Lu3Pt3InSn2 in Amm2 by PET-OMAD-S (machine-learned potential) => G_H 43.99 GPa, Hill Young's modulus E_H 116.9 GPa, highest Gamma-point phonon wavenumber of the calculated cell 171.7 cm⁻¹, ΔH_mix relative to LuPtSn (P-62m) and LuPtIn (P-62m) -5.577 meV/atom, Poisson's ratio from the Hill-averaged bulk and shear moduli 0.329, longitudinal sound velocity v_l (polycrystalline) 3.607 km s⁻¹
Sn3Si7C2 in Cm by PET-OMat-S (machine-learned potential) => G_H 24.37 GPa, Hill Young's modulus E_H 65.51 GPa, highest Gamma-point phonon wavenumber of the calculated cell 766.3 cm⁻¹, Poisson's ratio from the Hill-averaged bulk and shear moduli 0.344, longitudinal sound velocity v_l (polycrystalline) 4.903 km s⁻¹, transverse acoustic velocity v_T in polycrystalline form 2.389 km s⁻¹
Fe4CoNi2 in R-3m by MEAM (force field) => G_H 62.26 GPa, Hill Young's modulus E_H 167.9 GPa, elastic constant C11 312.2 GPa, elastic constant C12 137.9 GPa, elastic constant C13 103.2 GPa, elastic constant C33 352.9 GPa
ZrHfNiCo3Si4 in P2 by MACE-MPA-0 (machine-learned potential) => G_H 95.34 GPa, Hill Young's modulus E_H 243.4 GPa, highest Gamma-point phonon wavenumber of the calculated cell 469.0 cm⁻¹, ΔH_mix relative to Co4HfZrSi4 (Cmmm) and Ni4HfZrSi4 (Cmmm) 4.697 meV/atom, Poisson's ratio from the Hill-averaged bulk and shear moduli 0.276, longitudinal sound velocity v_l (polycrystalline) 6.389 km s⁻¹
ScIn3O6 in R3 by MACE-MPA-0+D3(BJ) (machine-learned potential) => G_H 66.20 GPa, Hill Young's modulus E_H 174.9 GPa, elastic constant C11 274.3 GPa, elastic constant C12 141.7 GPa, elastic constant C13 110.0 GPa, elastic constant C33 214.8 GPa
Ta2HfGe4Si2 in P2 by PET-OMat-S (machine-learned potential) => G_H 96.65 GPa, Hill Young's modulus E_H 238.3 GPa, highest Gamma-point phonon wavenumber of the calculated cell 358.9 cm⁻¹, ΔH_mix relative to Ta3Ge4Si2 (C222) and Hf3Ge4Si2 (C222) -3.291 meV/atom
Nb2HfCN2 in P-3m1 by MACE-MPA-0 (machine-learned potential) => G_H 122.0 GPa, Hill Young's modulus E_H 317.8 GPa, elastic constant C11 420.8 GPa, elastic constant C12 185.7 GPa, elastic constant C13 202.6 GPa, elastic constant C33 386.8 GPa
AlGa5N6 in R3 by GFN1-xTB (tight binding) => G_H 51.98 GPa, Hill Young's modulus E_H 132.4 GPa, elastic constant C11 174.2 GPa, elastic constant C12 64.73 GPa, elastic constant C13 50.30 GPa, elastic constant C33 199.0 GPa
AlSc5N6 in P31m by PET-OMAD-S (machine-learned potential) => G_H 74.35 GPa, Hill Young's modulus E_H 193.7 GPa, highest Gamma-point phonon wavenumber of the calculated cell 661.2 cm⁻¹, Poisson's ratio from the Hill-averaged bulk and shear moduli 0.303, longitudinal sound velocity v_l (polycrystalline) 8.448 km s⁻¹, transverse acoustic velocity v_T in polycrystalline form 4.492 km s⁻¹
In2SbAs in P-4m2 by RPBE (remark: doubtful: the k-mesh, or the interpolation on it, may be too coarse) => G_H 18.13 GPa, Hill Young's modulus E_H 46.96 GPa, Poisson's ratio from the Hill-averaged bulk and shear moduli 0.295, longitudinal sound velocity v_l (polycrystalline) 3.494 km s⁻¹, transverse acoustic velocity v_T in polycrystalline form 1.884 km s⁻¹, Debye temperature from elastic wave velocities 192.1 K
TiHfC2 in C2/m by SevenNet-0 (machine-learned potential) => G_H 145.3 GPa, Hill Young's modulus E_H 365.7 GPa, Poisson's ratio from the Hill-averaged bulk and shear moduli 0.258
Nb3Al3N8 in P-6 by SevenNet-l3i5 (machine-learned potential) => G_H 33.27 GPa, Hill Young's modulus E_H 92.20 GPa, elastic constant C11 165.3 GPa, elastic constant C12 117.5 GPa, elastic constant C13 102.9 GPa, elastic constant C33 240.6 GPa
Hg7S2Te5 in Cm by MACE-MPA-0+D3(BJ) (machine-learned potential) => G_H 11.67 GPa, Hill Young's modulus E_H 31.83 GPa, Poisson's ratio from the Hill-averaged bulk and shear moduli 0.364, longitudinal sound velocity v_l (polycrystalline) 2.662 km s⁻¹, transverse acoustic velocity v_T in polycrystalline form 1.232 km s⁻¹, Debye temperature from elastic wave velocities 129.5 K
Ga4Al4P7As in P3m1 by MACE-MPA-0 (machine-learned potential) => G_H 42.04 GPa, Hill Young's modulus E_H 108.4 GPa, elastic constant C11 142.8 GPa, elastic constant C12 62.36 GPa, elastic constant C13 45.71 GPa, elastic constant C33 180.2 GPa
In3AgNi in P3m1 by PET-OMat-S (machine-learned potential) => G_H 25.86 GPa, Hill Young's modulus E_H 68.88 GPa, elastic constant C11 95.15 GPa, elastic constant C12 56.34 GPa, elastic constant C13 45.40 GPa, elastic constant C33 132.1 GPa
Al2Ga2As3P in Fmm2 by SevenNet-l3i5 (machine-learned potential) => G_H 32.00 GPa, Hill Young's modulus E_H 83.00 GPa, ΔH_mix relative to GaAlAs2 (P-4m2) and GaAlP2 (P-4m2) -2.096 meV/atom, Poisson's ratio from the Hill-averaged bulk and shear moduli 0.297, Vickers hardness (empirical model) 4.832 GPa, longitudinal sound velocity v_l (polycrystalline) 5.213 km s⁻¹